DFT results

When the reaction Si-O + HF → Si-F + H-O of one molecule with one Si-O bond in amorphous-phase Y2Si2O7 (at the TS for cleavage of one typical Si–O bond (length 1.64 Å, Si–O–Si angle 134°, Si center bound to 4 O, departing O to 2 Si)) is calculated with r2SCAN+rVV10 (remark: a learned potential made the glass; other bonds change too; leaves out any barrier to the bond's final parting), the Si–O distance for the scissile bond (attacked to departing atom) is 1.81 Å, the r(Si_attacked–F_molecule) is 2.45 Å, the interatomic distance between the reacting molecule's F and the migrating H is 1.48 Å and the internuclear distance r from the migrating H to the leaving-group O is 1.03 Å.
When the reaction Si-O + HF → Si-F + H-O of one molecule with one Si-O bond in amorphous-phase La2Si2O7 (one 1.61 Å Si–O bond chosen for a low transition state, attacked Si bonded to 4 O, leaving O bonded to 1 Si and 2 La at 121° and 125° to the bond, in the product) is calculated with r2SCAN+rVV10 (remark: a learned potential made the glass; other bonds change too; the attacked bond doesn't fully break), the Si–O distance for the scissile bond (attacked to departing atom) is 1.72 Å, the r(Si_attacked–F_molecule) is 1.91 Å, the interatomic distance between the reacting molecule's F and the migrating H is 1.95 Å and the internuclear distance r from the migrating H to the leaving-group O is 0.98 Å.